Calculated properties

We ran LDA on Ge substituting for Si in Fe2Al3Si (space group Fd-3m) (1 in 4) (remark: doubtful: it includes the strain energy of another functional's geometry) and found that its substitution energy is 0.97 eV.
When a substitutional La impurity at the Sc site in cubic K₂ScRuO₆ (space group No. 225) (1 out of 4) is calculated with r2SCAN+SOC, the substitution energy is 2.11 eV.